scheelite-type YVO4 [I41/a], -1.5% uniaxial strain along [001] | TM (remark: doubtful) | hole mass (harmonic mean over directions) 2.277 m_e
rhombohedral manganese molybdenum nitride (Mn2MoN) [R3m, No. 160], (11-20) in-plane biaxial strain of +1% | r2SCAN meta-GGA | net magnetic moment 1.11 μB/atom
trigonal Hg6Mg2S5Se3 [P3m1, No. 156], under biaxial strain of +2.4% in the (11-20) plane, other dimensions fixed | HSE06 hybrid DFT | calculated band gap 0.29 eV
monoclinic C4H5ClN2O4 [P2_1/c, No. 14], at 4.5 gigapascals | HSE06+D3 (remark: doubtful) | hole mass (harmonic mean over directions) 4.650 m_e
orthorhombic intermetallic CuAuAgIn [Pmm2, No. 25] | DFT (PBEsol) | volume 16.6 Å³/atom
orthorhombic intermetallic NbWRuNi5 [Pmm2, No. 25], (001) in-plane biaxial strain of -2% | PET-OMat-S (machine-learned potential) | energy relative to the unstrained cell 9.064 meV/atom | mean in-plane stress, positive in tension -5.977 GPa
orthorhombic vanadium aluminum fluoride (VAlF5) [Immm, No. 71] | DFT (PBEsol) | largest spin moment on one atom 2.582 μB
LiSr2AuO4 [P4/mmm] | evGW@r2SCAN | calculated band gap 3.40 eV
hexagonal InRbAsH [P6_3mc, No. 186] | r2SCAN+D3(BJ) (remark: doubtful: it includes the strain energy of another functional's geometry) | formation energy -0.47 eV/atom
tetragonal rhodium germanide (Rh8Ge) [I4/mmm, No. 139], (110) in-plane biaxial strain of -1.5% | DFT (PBEsol) | calculated band gap 0.00 eV
hexagonal zirconium tungsten chromium carbide (ZrWCrC) [P-6m2, No. 187], using the ZrTaCrC cell parameters | r2SCAN meta-GGA | density of states within about 0.2 eV of the Fermi level 1.021 states/eV per atom
VMnFeZn [F-43m] | DFT (PBEsol) (remark: doubtful) | elastic Debye temperature 461.3 K